First-principles data

DFT (PBEsol) predicts that the W-Ta-Pd compound WTaPd₄ in P4/mmm, No. 123 (remark: without LO-TO splitting) has a top zone-centre optical mode of 212 cm-1.
DFT-LDA predicts that Cs2KRbCa4Sb4 in I4mm has a mh* (harmonic average over directions) of 0.760 m₀, a G_Hill of 9.25 GPa, a VRH-averaged elastic modulus E of 24.28 GPa, a highest zone-center phonon frequency of the computed cell of 228.8 cm-1, a mixing energy relative to CsRbCa₂Sb₂ and CsKCa₂Sb₂ in the P4mm structure of 0.089 meV per atom and a Poisson's ratio (Voigt–Reuss–Hill average) of 0.313.
PET-OMAD-S (machine-learned potential) gives Y₆In₂O (yttrium indium oxide) in Fm3̄m, No. 225 (remark: without LO-TO splitting) a top zone-centre optical mode of 351 cm-1.
optB86b-vdW gives Hf₃ScC₂S₂ in P3m1, No. 156 a V/N of 14.8 Å^3/atom.